r2SCAN+rVV10 gives LiAl2(OH)6Cl layered double hydroxide an electron effective mass m* of 0.56 mₑ.
r²SCAN predicts that monoclinic dicalcium silicate in P2_1/c, No. 14 has an electron effective mass m* of 0.50 mₑ.
r2SCAN+rVV10 predicts that rhombohedral Ba2PtSe in R-3m, No. 166 has an electron effective mass m* of 0.37 mₑ.
r2SCAN+U+rVV10 gives trigonal RbNiRuBr6 in P312, No. 149 an electron effective mass m* of 24.00 mₑ.
r²SCAN gives Pb7V4O8F18 in P21/c an electron effective mass m* of 15.00 mₑ.
r²SCAN gives ilmenite-type ZnSnO3 in R-3 an electron effective mass m* of 0.23 mₑ.
r²SCAN predicts that Mg4NF5 in C2/m has an electron effective mass m* of 0.48 mₑ.
r²SCAN gives monoclinic YSb3O9 in P2_1/m, No. 11 an electron effective mass m* of 0.42 mₑ.
r2SCAN+rVV10 predicts that orthorhombic Ba3PdAs2 in Pnma, No. 62 has an electron effective mass m* of 0.57 mₑ.
r2SCAN+rVV10 gives CaSc2Se4 in Fd-3m an electron effective mass m* of 0.70 mₑ.
r2SCAN+rVV10 gives N2SeS2O2 in C2/c an electron effective mass m* of 3.70 mₑ.
r2SCAN+rVV10 predicts that rhombohedral Bi2TeSe2 in R3m, No. 160 has an electron effective mass m* of 0.19 mₑ.
r²SCAN gives tetragonal NaLiSeO4 in I-4, No. 82 an electron effective mass m* of 0.66 mₑ.
r²SCAN predicts that tetragonal Dy4Si2O7S3 in I4_1/amd, No. 141 has an electron effective mass m* of 1.50 mₑ.
r²SCAN gives monoclinic holmium tantalate in C2/c, No. 15 an electron effective mass m* of 1.50 mₑ.
r2SCAN+rVV10 gives triclinic C6H14N4S2 in P-1, No. 2 an electron effective mass m* of 8.30 mₑ.
r2SCAN+rVV10 gives monoclinic CsRbNaBP2 in C2/m, No. 12 an electron effective mass m* of 0.65 mₑ.
r2SCAN+rVV10 predicts that monoclinic K3BiNp2Se6 in C2/m, No. 12 has an electron effective mass m* of 4.10 mₑ.
r²SCAN gives monoclinic KIr(PO4)2 in C2/m, No. 12 an electron effective mass m* of 3.80 mₑ.
r²SCAN predicts that rhombohedral CsRb(BH4)2 in R-3m, No. 166 has an electron effective mass m* of 0.62 mₑ.
r²SCAN gives tetragonal Ba2HoO3Cl in P4/nmm, No. 129 an electron effective mass m* of 0.75 mₑ.
r²SCAN gives triclinic NaCu(IO3)3 in P-1, No. 2 an electron effective mass m* of 28.00 mₑ.
r²SCAN gives monoclinic AlNbO4 in C2/m an electron effective mass m* of 1.50 mₑ.
r²SCAN predicts that AgNb(AsO4)2 in P-3m1 has an electron effective mass m* of 1.10 mₑ.
r2SCAN+rVV10 gives monoclinic CsHIF in Cm, No. 8 an electron effective mass m* of 0.38 mₑ.
r²SCAN predicts that tetragonal InAlMoO6 in P4_2nm, No. 102 has an electron effective mass m* of 1.20 mₑ.
r²SCAN predicts that orthorhombic KHoMo2O8 in Pbcn, No. 60 has an electron effective mass m* of 4.10 mₑ.
r2SCAN+rVV10 predicts that monoclinic C12H16N4NiO4S in C2/c, No. 15 has an electron effective mass m* of 11.00 mₑ.
r2SCAN+rVV10 predicts that monoclinic C14H9CuNO5 in P2_1, No. 4 has an electron effective mass m* of 34.00 mₑ.
r2SCAN+rVV10 predicts that trigonal Mo3Te2Se4 in P3m1, No. 156 has an electron effective mass m* of 0.75 mₑ.
r²SCAN predicts that monoclinic CsAcTiO4 in P2_1/m, No. 11 has an electron effective mass m* of 0.60 mₑ.
r2SCAN+rVV10 predicts that C10H19N2O5P in P-1 has an electron effective mass m* of 43.00 mₑ.